Computed values

According to r²SCAN, K3Pr2PmO6 (C2/m) has a mean electron mass of 0.71 electron masses.
According to r²SCAN, RbDy(SeO4)2 (P-3) has a mean electron mass of 0.62 electron masses.
According to r²SCAN, GaPOSe3 (P1) has a mean electron mass of 1.00 electron masses.
According to r²SCAN, Cu4Ga3AlSe8 (P1) has a mean electron mass of 0.12 electron masses.